DFT results

We ran DFT (LDA) on α-GeSe (Pnma) (remark: doubtful) and found that its effective mass of electrons is 0.24 mₑ.
We ran TASK on rhombohedral GaS (gallium monosulfide) (R-3m) (remark: doubtful) and found that its effective mass of electrons is 0.57 mₑ.
We ran mBEEF on orthorhombic TaGa2PO8 (Cmmm) (under an applied pressure of 6 GPa) and found that its volume is 9.5 Å³/atom.
When CdZn5S5Se (P3m1) is calculated with DFT-PBEsol, the directional harmonic mean hole mass ⟨1/m_h*⟩⁻¹ is 0.413 mₑ, the isotropic shear modulus μ (Hill approximation) is 28.61 GPa, the Young's modulus (Voigt–Reuss–Hill average) is 75.76 GPa, the C11 is 110.0 GPa and the C12 is 54.30 GPa.
When triclinic C6H5BrN2 (P-1) (under an applied pressure of 2 GPa) is calculated with DFT (LDA) (remark: doubtful), the directional harmonic mean hole mass ⟨1/m_h*⟩⁻¹ is 3.129 mₑ.
When tetragonal NbZr4N4 (I4/m) is calculated with DFT-PBEsol, the volume is 12.7 Å³/atom.
When CaInVF6 (P312) (+1% uniaxial strain along [0001]) is calculated with DFT-PBEsol, the net magnetic moment μ is 0.22 μ_B/atom.
We ran DFT-r2SCAN on tetragonal Cd2Pd5Cu (I4/mmm) and found that its electronic density of states near the Fermi level (within about 0.2 eV) is 0.554 states/eV per atom.
We ran DFT-r2SCAN on hexagonal MnTe (manganese(II) telluride) (P63/mmc) (biaxial ε_∥ = -1%, (0001) plane) and found that its highest spin moment of any atom is 4.117 μB. Measurements on unstrained MnTe (NiAs type, P63/mmc) find an ordered moment of 5 μB (for Mn).
When ScNiCr2O6 (R3) (-1.2% uniaxial strain along [11-20]) is calculated with MACE-MPA-0 (machine-learned potential), the volume is 10.4 Å³/atom.
We ran PET-OMat-S (machine-learned potential) on tetragonal ZnAuRhV (I-4m2) and found that its isotropic shear modulus μ (Hill approximation) is 57.17 GPa, its Young's modulus (Voigt–Reuss–Hill average) is 152.8 GPa, its C11 is 193.0 GPa, its C12 is 140.7 GPa, its C13 is 122.0 GPa and its C33 is 247.8 GPa.
We ran DFT-PBEsol on cubic InCuPdHf (F-43m) and found that its C44 is 80.04 GPa, its Hill-averaged Poisson ratio is 0.370, its speed of sound (longitudinal, polycrystalline) is 4.244 km s⁻¹, its v_t (polycrystal) is 1.928 km s⁻¹ and its elastic-constant Debye temperature T_D is 254.3 K.
We ran OFR2 on Hf3ZrPd4Ge4 (Pm) (-0.5% biaxial strain in the (001) plane) and found that its calculated band gap is 0.00 eV.
When cubic TaRb3Te4 (I-43m) (biaxial ε_∥ = +2.4%, (001) plane) is calculated with r²SCAN+rVV10, the calculated band gap is 1.66 eV.
We ran DD-PBE0 on KCN (Cc) (at 0.5 GPa) and found that its calculated minimum direct band gap is 10.17 eV and its median photon energy of the optical transitions is 15.13 eV.
We ran WC on tetragonal AlTlAgCuS4 (I-4) and found that its effective mass of electrons is 0.10 mₑ.
We ran MACE-MPA-0 (machine-learned potential) on tetragonal FeIrScB2 (I-4m2) (remark: without LO-TO splitting) and found that its ω_max(Γ) is 442 1/cm.
When orthorhombic Cu4CdCaO6 (Pmm2) is calculated with DFT-PBEsol, the volume is 11.9 Å³/atom.
We ran PET-OMat-S (machine-learned potential) on tetragonal TiLa5Se4 (I4/m) (remark: without LO-TO splitting) and found that its ω_max(Γ) is 157 1/cm.
We ran DFT-PBEsol on MnNi2 (C2/m) (+2.25% uniaxial strain along [010]) and found that its calculated band gap is 0.00 eV.
When NbNi2 (P63/mmc) (-1% biaxial strain in the (0001) plane) is calculated with CHGNet 0.3.0 (machine-learned potential), the volume is 12.9 Å³/atom.
When tetragonal ordered In0.25Ga0.5Al0.25P (I-4) is calculated with DFT (LDA) (remark: doubtful: it includes the strain energy of another functional's geometry), the E_f is -0.39 eV per atom.
When Ti2CuAl (P21/m) is calculated with AM05 (remark: doubtful: it includes the strain energy of another functional's geometry), the E_f is -0.20 eV per atom.
We ran DFT-PBEsol on monoclinic ordered Ba1.5Sr0.5PdO3 (C2) and found that its E_f is -2.11 eV per atom.